First-principles data

Within PBEsol, HfTaTiVSi8 (space group Cm) is found to have a density of states within about 0.4 eV of the Fermi level of 0.452 states/eV per atom.
Fe12Pt3Pd (space group I4/mmm) (uniaxial strain ε = +2% along [001]) was studied in PBEsol, where its density of states within about 0.4 eV of the Fermi level equals 1.161 states/eV per atom, its spin polarisation near the Fermi level equals -34.29 %, its largest spin moment on one atom equals 2.655 μB, its energy relative to the unstrained cell equals 0.852 meV/atom and its uniaxial stress, positive in tension equals 1.179 GPa.
Within PBEsol, Ag9InSnBi (space group Amm2) (uniaxial strain ε = +0.75% along [100]) is found to have a density of states within about 0.4 eV of the Fermi level of 0.287 states/eV per atom, an energy relative to the unstrained cell of 0.131 meV/atom and a uniaxial stress, positive in tension of 0.374 GPa.
Si7C6Ge (space group R3m) (at 1.5 GPa) was studied in rev-vdW-DF2, where its density of states within about 0.4 eV of the Fermi level equals 0.125 states/eV per atom.
Al3Ta3As8 (space group P-6) was studied in PBEsol, where its density of states within about 0.4 eV of the Fermi level equals 0.371 states/eV per atom.
Al3B5N8 (space group P3m1) was studied in LDA, where its density of states within about 0.4 eV of the Fermi level equals 0.178 states/eV per atom.
MoIrSiGe (space group Pmm2) was studied in LDA, where its density of states within about 0.4 eV of the Fermi level equals 0.546 states/eV per atom.
Au3InSn4 (space group P-3m1) (-2.25% (11-20) biaxial strain, out-of-plane dimension fixed) was studied in PBEsol, where its density of states within about 0.4 eV of the Fermi level equals 0.405 states/eV per atom, its energy relative to the unstrained cell equals 11.60 meV/atom and its mean in-plane stress, positive in tension equals -3.630 GPa.
Zr3CN2 (space group P-3m1) was studied in PBEsol, where its density of states within about 0.4 eV of the Fermi level equals 0.277 states/eV per atom.
Within PBE, Ir3AgCu4Al8 (space group Cm) is found to have a density of states within about 0.4 eV of the Fermi level of 0.310 states/eV per atom.
In5SbSe2Te7 (space group P3m1) (on the lattice of Bi5SbSe2Te7) was studied in r2SCAN+rVV10, where its density of states within about 0.4 eV of the Fermi level equals 0.319 states/eV per atom.
MgCdTi4O8 (space group F-43m) was studied in PBE, where its density of states within about 0.4 eV of the Fermi level equals 0.502 states/eV per atom, its spin polarisation near the Fermi level equals 30.48 % and its largest spin moment on one atom equals 0.466 μB.
Within PBEsol, Ru3Co2NiAl6 (space group Cmmm) is found to have a density of states within about 0.4 eV of the Fermi level of 0.588 states/eV per atom.
NbTi3O8 (space group C2/m) was studied in r2SCAN (remark: doubtful: the average over energy may be far from the value at the Fermi level itself, and can even change the other way), where its density of states within about 0.4 eV of the Fermi level equals 0.324 states/eV per atom and its spin polarisation near the Fermi level equals 52.97 %.
Within r2SCAN+rVV10, HfMo2N3 (space group P63/mmc) (+1% equibiaxial strain in (11-20)) is found to have a density of states within about 0.4 eV of the Fermi level of 0.333 states/eV per atom.
Pd3As (space group I-4) (+2% (001) biaxial strain, out-of-plane dimension fixed) was studied in PBE, where its density of states within about 0.4 eV of the Fermi level equals 0.453 states/eV per atom.
CsK2 (space group P63/mmc) was studied in PBEsol, where its density of states within about 0.4 eV of the Fermi level equals 0.692 states/eV per atom.
WTi3O8 (space group P2/m) (+2.25% shear, axes [010] and [001]) was studied in vdW-DF-cx (remark: doubtful), where its density of states within about 0.4 eV of the Fermi level equals 0.398 states/eV per atom.
Zr3TiN2 (space group Amm2) was studied in LDA, where its density of states within about 0.4 eV of the Fermi level equals 0.531 states/eV per atom.
GeBiTe2 (space group R-3m) (P2/m order with 50% unlike pairs) was studied in PBE, where its density of states within about 0.4 eV of the Fermi level equals 0.506 states/eV per atom and its energy relative to the R-3m order equals 0.018 meV/atom.
Within PBE, Ti4SeTe7 (space group P3m1) (constrained to the Mo4SeTe7 lattice) is found to have a density of states within about 0.4 eV of the Fermi level of 0.798 states/eV per atom.
Within r2SCAN, Hf3Nb3C2N4 (space group C2/m) (C2/m chemical order, 50% hetero-pairs) is found to have a density of states within about 0.4 eV of the Fermi level of 0.333 states/eV per atom.
IrMn (space group P4/mmm) (+1.2% equibiaxial strain in (001)) was studied in PBEsol, where its density of states within about 0.4 eV of the Fermi level equals 1.000 states/eV per atom, its largest spin moment on one atom equals 2.210 μB, its energy relative to the unstrained cell equals 4.422 meV/atom and its mean in-plane stress, positive in tension equals 4.864 GPa.
KOs2S6 (space group Fd-3m) was studied in PBE, where its density of states within about 0.4 eV of the Fermi level equals 0.915 states/eV per atom.
Within r2SCAN, PdS2 (space group Pbca) is found to have a density of states within about 0.4 eV of the Fermi level of 0.164 states/eV per atom.
Fe3CoPd4Ni4 (space group Pmm2) (+1.6% biaxial strain in the (001) plane) was studied in PBE, where its density of states within about 0.4 eV of the Fermi level equals 0.872 states/eV per atom, its spin polarisation near the Fermi level equals -63.28 % and its largest spin moment on one atom equals 3.090 μB.
WSnSi (space group Cm) was studied in WC, where its density of states within about 0.4 eV of the Fermi level equals 0.259 states/eV per atom.
SnSeTe (space group P3m1) was studied in LDA, where its density of states within about 0.4 eV of the Fermi level equals 0.525 states/eV per atom.
TaSn4S9Se (space group P3m1) was studied in PBE, where its density of states within about 0.4 eV of the Fermi level equals 0.154 states/eV per atom.
Within PBE, TiMn2 (space group P63/mmc) (+2% equibiaxial strain in (0001)) is found to have a density of states within about 0.4 eV of the Fermi level of 1.327 states/eV per atom.
Ta4GaTe4Se4 (space group F-43m) was studied in r2SCAN (remark: doubtful: the average over energy may be far from the value at the Fermi level itself, and can even change the other way), where its density of states within about 0.4 eV of the Fermi level equals 0.590 states/eV per atom.
PbSiGe2 (space group P-4m2) (uniaxial strain ε = -3% along [110]) was studied in revPBE, where its density of states within about 0.4 eV of the Fermi level equals 0.125 states/eV per atom.